Crystal & Symmetry & System & Functional & Remark & Tantalum-181 axial hyperfine constant (A∥ − a)/2 [MHz] \\
\hline
m-ZrO$_{2}$ & - & chlorine-tantalum pair ($\mathrm{Cl_{O}}$–$\mathrm{Ta_{Zr}}$), charge -1, spin 1/2, on the O site with 3 Zr at a mean 2.09 Å, about C1 symmetry, nucleus: Ta with 6 O at 2.09 to 2.32 Å and 1 Cl at 2.39 Å, part of the defect and with the most spin & PBEsol on HSE06 geometries & transition-metal guests' couplings missed their lab check; this charge is never the stable one; the orbital term is left out, and may be large; the isotropic part lacks core polarization & -46.8 \\
ordered Hf$_{0.5}$Zr$_{0.5}$O$_{2}$ & Pc & silicon-tantalum pair ($\mathrm{Si_{Hf}}$–$\mathrm{Ta_{Hf}}$), polar orthorhombic phase, Hf and Zr in alternate (001) planes, charge 0, spin 1/2, about C1 symmetry, nucleus: Ta with 7 O at 1.95 to 2.39 Å, part of the defect and with the most spin & PBEsol on HSE06 geometries & transition-metal guests' couplings missed their lab check; this charge is never the stable one; the orbital term is left out, and may be large; the isotropic part lacks core polarization & -59.0 \\
wurtzite AlN & P63mc & Ta on Al's site, charge 0, spin 1, about C3v symmetry, nucleus: Ta with 5 N at 2.04 to 2.65 Å, part of the defect and with the most spin & HSE06 & transition-metal guests' couplings missed their lab check; the orbital term is left out, and may be large; the isotropic part lacks core polarization; in a test radical the isotropic part was over 25% off the all-electron value & 24.8 \\